DFT results

HSE06 hybrid DFT run on CdZrSi2O7 in C2, -1.5% uniaxial strain along [100] finished: longest center-to-vertex distance in the Cd coordination polyhedron = 2.269 Å, avg. transverse strain ε_T = 0.485 %
r2SCAN meta-GGA run on HfZrTi6N8 in Fmmm, +4.5% shear strain between [100] and [010] finished: average nearest-neighbor distance ⟨d_NN⟩ = 2.126 Å, shortest Zr–neighbor distance in the first coordination shell = 2.189 Å, longest center-to-vertex distance in the Zr coordination polyhedron = 2.219 Å